Calculated properties

CrNi3Te4 in R3m, spins parallel / HISS / magnetization M: 0.13 μB/atom
Ba2NiF6 in P-3m1 / rSCAN / magnetization M: 0.22 μB/atom
W2RuCo3 in R-3m, on the lattice of Nb2RuCo3 / TM / magnetization M: 0.72 μB/atom
Nb5Fe in P4/mmm / r2SCAN / magnetization M: 0.10 μB/atom
TiIrCo4 in F-43m / r2SCAN (remark: doubtful) / magnetization M: 1.16 μB/atom
iron(III) phosphate in C2 / HSE06 / magnetization M: 0.00 μB/atom
Fe-langasite Sr3Fe3Si2SbO14, spins up-up-down / PBEsol+SOC / magnetization M: 0.22 μB/atom
La2NiO4 in I4/mmm, +3% uniaxial strain along [001] / r2SCAN (remark: not the ground state) / magnetization M: 0.28 μB/atom